F/Si(100) at a coverage of 8.5 atoms/nm² (starting from the clean p(2×2) buckled-dimer surface), one impact of a neutral 25 eV Ar atom, impinging along the normal, aimed 0.1 Å from the highest Si, with the line 0.78 Å from an F atom 1.4 Å over the top and 0.10 Å from an Si atom in the top level, surface at 0 K, depths below the host's highest atom (above it negative) by r²SCAN molecular dynamics (remark: one trajectory, not a mean) => gain in potential energy (at 1.2 fs) -0.01 eV, gain in potential energy (at 7.1 fs) 0.14 eV, gain in potential energy (at 13 fs) 1.72 eV, gain in potential energy (at 20.4 fs) 7.52 eV, gain in potential energy (at 30.6 fs) 4.64 eV, gain in potential energy (at 52.7 fs) 8.50 eV
amorphous In-Ga-O with In:Ga = 1:2, H atom (of a hydroxyl; nearest O at 1.013 and 1.65 Å; its O has Ga at 1.85 Å (which has 4 O), In at 2.35 Å (6 O), In at 2.49 Å (6 O)) at interstitial H (charge +1; as a hydroxyl; nearest metals Ga at 2.4 Å, In at 2.8 Å, Ga at 2.8 Å, In at 3.0 Å and Ga at 3.1 Å) by HSE06 on r²SCAN geometries (remark: such values missed their lab check, which had only other elements; a learned potential made the glass) => quadrupole coupling C_Q of ²H 0.169 MHz, field-gradient asymmetry η 0.05
hydroxylated wurtzite ZnO(0001), with 5.6 bridging OH per nm², surface Zn atom (bonded to 4 O; 1.3 Å below the adsorbate-free surface's top heavy atom; one of 2 alike) beside intact adsorbed CO2, coverage 0.92 per nm² by r²SCAN ΔSCF on r²SCAN+rVV10 geometries (remark: the slab has an unscreened polarization field; the slab's own field lowers the top's lines by roughly 0.2 eV against the substrate's; its calibration, in a metal, may not carry over; a bond of the surface opens) => core-level Zn 2p3/2 binding energy (from the vacuum level of the adsorbate-free surface, calibrated to one measured line) 1024.51 eV
Pca2₁ HfO2 with 6.25% Nd on cation sites, compensated by vacancies on 1.56% of O sites, -2% biaxially strained (111) film, disorder represented by a single Hf30Nd2O63 SQS, concerted polarization flip, polar and spacer layers exchanging roles by DFT-r2SCAN (remark: the same calculation in r2SCAN+rVV10 missed its lab check; real films switch at far lower fields) => intrinsic coercive field from the path's steepest slope (forward) 8.5 MV/cm, intrinsic coercive field from the path's steepest slope (backward) 9.0 MV/cm
interstitial O near the interface of amorphous HfO2 on amorphous InGaZnO4, 5.9 Å into the amorphous InGaZnO4 from interface 2, bonded to 1 In + 1 O + 1 Zn at charge 0, bonded to 1 Ga + 1 In + 1 Zn at charge -2 by DFT-HSE06 (remark: one site in one model; the glass itself may hold the carrier; its depth differs with its charge; this method missed its lab check; includes rebonding) => mass-weighted displacement ΔQ between the charge states (0/-2) 18.9 amu^½ Å
vanadium aluminium carbide (V2AlC) (No. 194), Ge diffusion via vacancies, substituting for Al, as a complex with a vacant Al site by RPBE on r²SCAN geometries (remark: not checked against measurements) => solute-vacancy binding energy (positive if they attract) 0.24 eV
reaction [CH3][N]1[SiH]2[N]([CH3])[C]12[CH3]* → [CH3][N]1[Si]2[N]([CH3])[C]12[CH3]* + H* on Ni/Si-terminated NiSi(010) (axes b < a < c) by r²SCAN+rVV10//rev-vdW-DF2 (remark: not checked against measurements; a pose with a barely broken bond is lower) => reaction energy (each species adsorbed separately) 0.04 eV
amorphous Ga-Zn-O with Ga:Zn = 2:1, Zn atom (bonded to 6 O; 3.59 Å from the defect) at interstitial H (charge -1; as a hydroxyl; nearest metals Ga at 2.4 Å, Ga at 2.6 Å, Ga at 2.8 Å, Ga at 2.9 Å and Ga at 3.1 Å) by DFT-r2SCAN (remark: such values missed their lab check; a learned potential made the glass; metals trap two of the electrons) => quadrupole coupling C_Q of ⁶⁷Zn -14.5 MHz, field-gradient asymmetry η 0.76
ordered Mg0.25Zn0.75Se (No. 215), Li on the Mg site, atomically ordered alloy by DFT-HSE06 (remark: this charge state isn't settled) => distance from the Li atom to its nearest neighbour, Se (charge +1) 2.35 Å, displacement of the Li atom from the lattice site (charge +1) 0.42 Å, distance from the Li atom to its nearest neighbour, Se (charge -1) 2.47 Å, displacement of the Li atom from the lattice site (charge -1) 0.01 Å
Hf interstitial in a-Ta40W35Si25, inserted into the largest voids, then relaxed, average over sites by DFT-r2SCAN (remark: a learned potential made the glass) => Bader charge of Hf (at rest) 1.06 e, Bader volume of Hf (at rest) 14.1 Å³, magnetic moment of Hf (at rest) 0 μB, distance from Hf to its nearest atom (at rest) 2.54 Å
gaseous SbCl2(NiPr2)⁻, doublet, anion of: dichloro(diisopropylamido)antimony by ωB97X-D3(BJ) => zero-point energy 5.364 eV
lone Ti adatom on 1.5% biaxially compressed W(110) by transition-state theory on RPBE with r²SCAN+rVV10's prefactor (remark: not checked against measurements) => rate per path of hopping in the easiest direction (25 °C) 61000 s⁻¹, rate per path of hopping in the easiest direction (100 °C) 2.2e+06 s⁻¹, rate per path of hopping in the easiest direction (250 °C) 1.3e+08 s⁻¹, rate per path of hopping in the easiest direction (400 °C) 1.2e+09 s⁻¹